Within r2SCAN, In3AlP3Sb (space group R3m) is found to have a hole mass (harmonic mean over directions) of 0.195 m_e.
KZn2BSe3Cl2 (space group R32) was studied in r2SCAN+D3(BJ)-ATM, where its hole mass (harmonic mean over directions) equals 0.574 m_e.
Within r2SCAN, Tl<sub>2</sub>YLaTeS<sub>3</sub> (space group Pm) is found to have a hole mass (harmonic mean over directions) of 0.453 m_e, a highest zone-centre vibration of the computed cell of 252.3 cm⁻¹ and an energy of mixing from LaYTl2S4 and LaYTl2Te4 in the P2/m structure of 22.96 meV/atom.
HgPAs (space group R3m) was studied in TASK, where its hole mass (harmonic mean over directions) equals 0.281 m_e.
Within r2SCAN, rubidium potassium lithium selenide (RbKLi<sub>2</sub>Se<sub>2</sub>) (space group P4mm) (remark: doubtful) is found to have a hole mass (harmonic mean over directions) of 1.005 m_e.
Within LDA, Zn<sub>2</sub>Cd<sub>3</sub>S<sub>3</sub>Se<sub>2</sub> (space group R3m) is found to have a hole mass (harmonic mean over directions) of 0.224 m_e.
Within vdW-DF2, CdZn<sub>3</sub>S<sub>2</sub>Se<sub>2</sub> (space group Cm) is found to have a hole mass (harmonic mean over directions) of 0.230 m_e, a shear modulus (Hill average) of 21.26 GPa, a Young's modulus (Hill average) of 55.65 GPa, a highest zone-centre vibration of the computed cell of 268.1 cm⁻¹, an energy of mixing from Cd2SSe and Zn2SSe in the Cm structure of 7.586 meV/atom and a Poisson's ratio (Hill average) of 0.309.
Within PBEsol, potassium strontium tin telluride (K<sub>2</sub>SrSnTe<sub>4</sub>) (space group I-42m) is found to have a hole mass (harmonic mean over directions) of 0.857 m_e, a shear modulus (Hill average) of 4.46 GPa, a Young's modulus (Hill average) of 12.38 GPa, an elastic constant C11 of 32.17 GPa and an elastic constant C12 of 6.06 GPa.
lead zinc tin sulfide (Pb<sub>2</sub>ZnSn<sub>3</sub>S<sub>6</sub>) (space group C2/m) was studied in HSE06 (remark: doubtful), where its hole mass (harmonic mean over directions) equals 0.452 m_e.
Within r2SCAN, lead lanthanum tin oxide (PbLa<sub>2</sub>SnO<sub>6</sub>) (space group R3) is found to have a hole mass (harmonic mean over directions) of 2.048 m_e.
Within HISS, CdPb<sub>2</sub>SSe<sub>2</sub> (space group Imm2) (remark: doubtful) is found to have a hole mass (harmonic mean over directions) of 0.310 m_e.
InSiTe3 (space group R-3) was studied in rVV10 (remark: doubtful), where its hole mass (harmonic mean over directions) equals 0.452 m_e.
ScAuO2 (space group P63/mmc) was studied in LAK, where its hole mass (harmonic mean over directions) equals 0.629 m_e.
Within MGGAC, ordered AlP<sub>0.25</sub>As<sub>0.75</sub> (space group Amm2) is found to have a hole mass (harmonic mean over directions) of 0.349 m_e.
Al<sub>3</sub>In<sub>2</sub>As<sub>4</sub>P (space group R3m) was studied in r2SCAN, where its hole mass (harmonic mean over directions) equals 0.215 m_e.
lithium tin lead bromide (Li<sub>2</sub>SnPbBr<sub>6</sub>) (space group Pm) was studied in optB88-vdW, where its hole mass (harmonic mean over directions) equals 1.974 m_e and its energy of mixing from LiSnBr3 and LiPbBr3 in the P21/m structure equals 0.189 meV/atom.